First-principles data

1. hexagonal GaN, Al_Ga: DD-RSH-CAM d_min(Al–N), q = 0 1.89 angstrom, off-center distance of the Al dopant, charge state 0 0.01 angstrom
2. β-Si3N4 (space group P6_3/m), Al_Si: DD-RSH-CAM d_min(Al–N), q = 0 1.81 angstrom, off-center distance of the Al dopant, charge state 0 0.10 angstrom, d_min(Al–N), q = -1 1.83 angstrom, off-center distance of the Al dopant, charge state -1 0.02 angstrom
3. Si2CN4 (space group Aea2), Al_Si: r2SCAN d_min(Al–N), q = 0 1.81 angstrom, off-center distance of the Al dopant, charge state 0 0.03 angstrom, d_min(Al–N), q = -1 1.81 angstrom, off-center distance of the Al dopant, charge state -1 0.06 angstrom